Calculated properties

Within r2SCAN with semicore states, an In atom (bonded to 5 O at 2.00 to 2.29 Å) in amorphous In-Zn oxide (In:Zn = 5:1) (defect-free, quenched sample 5) (remark: such values missed their lab check, which had only other elements; a learned potential made the glass) is found to have a QCC C_Q for In-115 of -333 MHz.
Within LAK on r2SCAN geometries, an In atom (bonded to 6 O at 2.13 to 2.45 Å) in am-In2O3 (pristine structure from quench run 7) (remark: such values missed their lab check, which had only other elements; a learned potential made the glass) is found to have a QCC C_Q for In-115 of -166 MHz.
Within r2SCAN with semicore states, an In atom (bonded to 6 O at 2.09 to 2.40 Å) in a-In–Ga–Zn–O with cation ratio In:Ga:Zn = 3:1:1 (pristine structure from quench run 6) (remark: such values missed their lab check, which had only other elements; a learned potential made the glass) is found to have a QCC C_Q for In-115 of -182 MHz.
Within r2SCAN meta-GGA, an In atom (with a share of the trapped electrons; neighbours O at 2.12, 2.19, 2.26, 2.45 and 2.65 Å; nearest metal Ga at 2.79 Å; 1.64 Å from the defect) at an O vacancy (charge 0; the missing O was bonded to 2 In and 1 Ga; nearest metals In at 1.6 Å, Ga at 1.7 Å, In at 2.6 Å, In at 3.3 Å and In at 3.6 Å) in amorphous In-Ga oxide (In:Ga = 2:1) (remark: such values missed their lab check, which had only other elements; a learned potential made the glass) is found to have a QCC C_Q for In-115 of 263 MHz and a quadrupolar asymmetry of 0.11.
An In atom (bonded to 6 O at 2.10 to 2.50 Å) in amorphous In-Zn-O with In:Zn = 2:1 (pristine structure from quench run 5) was studied in LAK on r2SCAN geometries (remark: such values missed their lab check, which had only other elements; a learned potential made the glass), where its QCC C_Q for In-115 equals -223 MHz.
Within r2SCAN with semicore states, an In atom (bonded to 6 O at 2.12 to 2.53 Å) in amorphous In-Zn oxide (In:Zn = 1:2) (defect-free, quenched sample 3) (remark: such values missed their lab check, which had only other elements; a learned potential made the glass) is found to have a QCC C_Q for In-115 of 166 MHz.